DFT results

r2SCAN on HSE06 geometries predicts that Re at the Al position in corundum (aluminum(III) oxide) (charge +1, spin 3/2, about C3 symmetry, nucleus: O with 3 Al at 1.86 to 2.01 Å and 1 Re at 1.98 Å, 1.98 Å from the atom with the most spin, mean of 3 alike) (remark: in a test radical the isotropic part was over 25% off the all-electron value) has an isotropic ¹⁷O HFCC of -6.22 MHz and an A_dip(¹⁷O) (A∥ = A_iso + 2A_dip) of 3.09 MHz.